Simulation summary

Formula  Case  Method  Distance from Zn to O (the 6 nearest O) [Å]  Stretching force constant between Zn and O (the 6 nearest O) [eV/Å²]  Distance from Zn to Ga (the 2 nearest Ga) [Å]  Stretching force constant between Zn and Ga (the 2 nearest Ga) [eV/Å²]
alpha-gallium(III) oxide  Zn interstitial, charge state +2  r²SCAN  2.05  4.4  2.34  8.7